Computed values

CeCu2Sn2 [No. 139] by DFT (PBEsol) → net magnetic moment μ 0.15 μ_B/atom
BiGa2FeO6 [No. 146] by DFT (PBEsol) (remark: not the ground state) → min. optical phonon freq. at Γ (imag. as negative) 117.7 cm⁻¹
La6P2SbAs3 [No. 8] by r2SCAN meta-GGA → ρ_calc 5.720 g cm⁻³, mean nearest-neighbor separation 3.075 Å, lattice parameter a 22.86 Å, b-axis lattice constant 4.391 Å, length of lattice vector c 7.616 Å, angle β between the conventional lattice vectors a and c 109.4 deg
HfZrCo2Pt2Zn2 [P-4m2] by DFT (PBEsol) → calculated bandgap energy 0.00 eV
ordered FeTe0.5Se0.5S [No. 6], pressure: 8 GPa by rMS-RPBEl → V/N 15.4 Å^3/atom
Zr12AlGaO2 [R-3], +0.5% biaxial strain in the (0001) plane by OFR2 → N(E) within ~0.4 eV of EF 0.883 states/eV per atom
Ba2SiOSe3 [No. 11] by HSE06 hybrid DFT → calculated smallest valence-to-conduction band gap at the same k-point 3.427 eV
bismuth tungstate [No. 12], uniaxially strained by -1.5% along [010] by DFT (PBEsol) → directional harmonic mean hole mass ⟨1/mh*⟩⁻¹ 2.003 m_e, strain energy Es 3.079 meV atom⁻¹, uniaxial stress (+ tensile, − compressive) -4.654 GPa
BaCu2TiS4 [No. 23] by AM05 → directional harmonic mean hole mass ⟨1/mh*⟩⁻¹ 0.528 m_e
YTiNi [Pnma], on the lattice of ScTiNi by DFT (PBEsol) → calculated bandgap energy 0.00 eV
Ti3NiS6 [No. 148], (0001)-plane biaxial strain: +1.6%, cell clamped out of plane by r2SCAN meta-GGA → mean nearest-neighbor separation 2.411 Å, distance from sulfur to the closest atom in its first coordination shell 2.400 Å, maximum first-shell bond length around sulfur 2.465 Å
Ta2W3C2N3 [No. 156] by MACE-MPA-0 (machine-learned potential) → min. optical phonon freq. at Γ (imag. as negative) 50.19 cm⁻¹
CuPbOS [P4/nmm] by TM → calculated bandgap energy 0.00 eV
antimony [No. 221] by r2SCAN meta-GGA → bulk modulus B0 59 GPa [experiment: Sb (R-3m): bulk modulus 42 GPa (298 K)]
NaLuTe2 [No. 187] by TPSS (remark: doubtful: it includes the strain energy of another functional's geometry) → formation energy per atom -1.10 eV/atom
TiWS3Se [No. 156], lattice fixed to that of NbWS3Se by r2SCAN+D3(BJ) → bulk modulus B0 50 GPa